Calculated properties

reaction Ru(Me-amd)* + H* → Ru* + HMe-amd* on Ru/Si-terminated CsCl-type RuSi(110), HMe-amd: N,N'-dimethylacetamidine, Me-amd: N,N'-dimethylacetamidinate by optB88-vdW//rev-vdW-DF2 (remark: the same calculation in rev-vdW-DF2 missed its lab check; only an estimate, as no saddle converged) => Ea relative to separately adsorbed reactants 1.19 eV
HF/GaN(10-10) (4.1 molecules nm⁻² adsorbed on the clean surface), surface unit cell of 0.99 nm² by r2SCAN+rVV10 => ⟨q_Bader⟩, added F, CN_Ga = 1 -0.76 e, average F–Ga distance for added F with 1 bonded Ga neighbours 1.773 Å
reaction CH2OH* → CH2* + OH* on ε-TaN(10-11) by non-spin-polarized r2SCAN+rVV10//rev-vdW-DF2 in VASP (remark: the same calculation in rev-vdW-DF2 missed its lab check; these minima needn't be the lowest) => Ea (forward, from the last local minimum before the TS) 0.461 eV, reverse activation energy relative to the adjacent product-side local minimum 1.306 eV
polar Pca2₁ Hf0.5Zr0.5O2 containing Cr on 6.25% of cation sites together with compensating O-site vacancies on 1.56% of O sites, fully relaxed, one Hf15Zr15Cr2O63 SQS, uniform shift-across (SA) switching path through Pbcm, O passing through the cation planes by HSE06 on r2SCAN+rVV10 geometries (remark: not checked against measurements) => transition-state energy for polarization switching, relative to the initial polar state 221.9 meV per formula unit